First-principles data

CHGNet 0.3.0 (machine-learned potential) predicts that Bi1 P5 Rh9 in P2 (dopants far apart) (remark: doubtful: it relaxed to a cell whose proportions differ from the given one's by over 8%) has a pair interaction energy (negative = attractive) of 0.286 eV.